Simulation summary

According to DFT (PBEsol), a (10$\bar{1}$0)-oriented SrAu$_2$Cu surface (R$\bar{3}$m) (7.7 Å film) has a specific surface energy of 1.02 J m-2. According to DFT (r2SCAN), a (100)-oriented MnCo$_4$Ni$_4$ surface (I4/mmm) (14.8 Å film) has a specific surface energy of 2.50 J m-2. According to MACE-MPA-0 (machine-learned potential), a (100)-oriented YFeO$_3$ orthoferrite surface (11.1 Å film) has a specific surface energy of 1.12 J m-2. According to DFT (PBEsol), a (110)-oriented In$_2$PAs surface (P4/mmm) (5.6 Å film) has a specific surface energy of 0.42 J m-2. According to hybrid DFT (HSE06), a (010)-oriented LuYO$_4$ surface (Cm) (5.4 Å film) has a specific surface energy of 1.48 J m-2. According to BEEF-vdW, a (100)-oriented Y$_4$InSe$_3$ surface (I4/mmm) (14.5 Å film) (remark: doubtful: it includes the strain energy of another functional's geometry) has a specific surface energy of 0.61 J m-2. At the SevenNet-l3i5 (machine-learned potential) level, a (001)-oriented NbCoGe surface (Pnma) (3.5 Å film) shows a specific surface energy of 1.93 J m-2. According to DFT (LDA), a (010)-oriented LaZn$_2$GaGe surface (Imm2) (6.4 Å film) (remark: doubtful: it includes the strain energy of another functional's geometry) has a specific surface energy of 1.15 J m-2. According to r2SCAN+SOC, a (010)-oriented Na$_2$PtTe$_2$ surface (Cmc2$_1$) (11.4 Å film) (remark: doubtful: it includes the strain energy of another functional's geometry) has a specific surface energy of 0.40 J m-2. According to DFT (PBEsol), the (11-20) surface of YCr2O6 (P-31m) (9.8 Å film) has a specific surface energy of 0.54 J m-2. According to r2SCAN+SOC, the (110) surface of Zr3RhN (Cmcm) (12.5 Å film) (remark: doubtful: it includes the strain energy of another functional's geometry) has a specific surface energy of 2.05 J m-2. At the hybrid DFT (HSE06) level, the (010) surface of In4HgSe3 (Pmn21) (8.0 Å film) (remark: doubtful: it includes the strain energy of another functional's geometry) shows a specific surface energy of 0.21 J m-2. At the BEEF-vdW level, a (010)-oriented LaCo$_2$Ga$_5$ surface (Immm) (13.7 Å film) (remark: doubtful: it includes the strain energy of another functional's geometry) shows a specific surface energy of 1.20 J m-2. According to DFT (LDA), a (11$\bar{2}$0)-oriented ScTlGeCl$_6$ surface (P312) (6.7 Å film) (remark: doubtful: it includes the strain energy of another functional's geometry) has a specific surface energy of 0.24 J m-2. According to DFT (LDA), a (110)-oriented Ta$_3$Cr surface (P4/mmm) (4.5 Å film) (remark: doubtful: it includes the strain energy of another functional's geometry) has a specific surface energy of 3.00 J m-2. According to MACE-MPA-0 (machine-learned potential), a (110)-oriented In$_2$GaAs$_3$ surface (C222$_1$) (17.0 Å film) has a specific surface energy of 0.69 J m-2. According to r2SCAN+SOC, the (110) surface of Ir3ZnGa2 (P4/mmm) (4.3 Å film) (remark: doubtful: it includes the strain energy of another functional's geometry) has a specific surface energy of 1.95 J m-2. At the DFT (PBEsol) level, a (110)-oriented Y$_3$Pd$_2$Al surface (P4/mmm) (4.9 Å film) shows a specific surface energy of 1.13 J m-2. At the DFT (LDA) level, a (110)-oriented Co$_4$Ga$_3$Ge surface (P4/mmm) (4.0 Å film) (remark: doubtful: it includes the strain energy of another functional's geometry) shows a specific surface energy of 1.98 J m-2. According to hybrid DFT (HSE06), a (10$\bar{1}$0)-oriented ScZrIn surface (P6$_3$/mmc) (8.6 Å film) (remark: doubtful: it includes the strain energy of another functional's geometry) has a specific surface energy of 1.43 J m-2. At the r2SCAN+rVV10 level, a (11$\bar{2}$0)-oriented Co$_3$Zn surface (P$\bar{6}$m2) (7.5 Å film) (remark: doubtful: it includes the strain energy of another functional's geometry) shows a specific surface energy of 2.32 J m-2. At the rSCAN level, a (110)-oriented L21 Co$_2$MnGa surface (6.0 Å film) (remark: doubtful: it includes the strain energy of another functional's geometry) shows a specific surface energy of 2.21 J m-2. At the hybrid DFT (HSE06) level, AgCa2N(001) (Cmcm) (film thickness 14.6 Å) (remark: doubtful: it includes the strain energy of another functional's geometry) shows a specific surface energy of 0.56 J m-2. At the PBEsol+D3(BJ) level, the (010) surface of Ca2AlGeAs (P21/m) (16.9 Å film) (remark: doubtful: it includes the strain energy of another functional's geometry) shows a specific surface energy of 1.15 J m-2.